Calculated properties

r2SCAN+rVV10 predicts that a free-standing (111) slab of polar orthorhombic (Pca21) Hf0.5Zr0.5O2 with 3 cation layers (Ps along c, interleaved Hf and Zr atomic layers, double-sided H2O adsorption, 4 per side per 45 Å² cell) (remark: not checked against measurements; some molecules are loosely bound and turn easily; sensitive to the arrangement of H) has a vacuum level step across the film (positive-polarization side minus negative-polarization side) of -2.38 eV and an ionisation potential shift relative to the clean slab (measured from the bulk valence band maximum, averaged over the two faces) of -0.66 eV.